{"formula": "Cu3Ag5", "sg": "P4/mmm", "xc": "PET-MAD-S 1.6 (machine-learned potential)", "formation energy [eV per atom]": 0.0}
{"formula": "CF2O3S2", "sg": "P3121", "xc": "r2SCAN meta-GGA", "calculated band gap [eV]": 3.0}
{"formula": "PbAs2S4", "sg": "R-3m", "xc": "HSE06 hybrid DFT", "remark": "doubtful: it includes the strain energy of another functional's geometry", "formation energy [eV per atom]": -0.1}
{"formula": "FeTl2FCl3", "sg": "Immm", "xc": "HISS", "remark": "not the ground state", "calculated band gap [eV]": 3.3}
{"formula": "RuIrCo6", "sg": "Pmm2", "xc": "BEEF-vdW", "remark": "doubtful: it includes the strain energy of another functional's geometry", "formation energy [eV per atom]": 0.1}
{"formula": "Co2YP2", "sg": "I4/mmm", "xc": "HSE12s", "calculated band gap [eV]": 0.0}
{"formula": "Mn2CaC2", "sg": "Fddd", "case": "FM state", "xc": "optB88-vdW", "remark": "doubtful: it includes the strain energy of another functional's geometry", "formation energy [eV per atom]": -0.3}
{"formula": "Si5C3Ge2", "sg": "P3m1", "xc": "PET-MAD-S 1.6 (machine-learned potential)", "formation energy [eV per atom]": 0.3}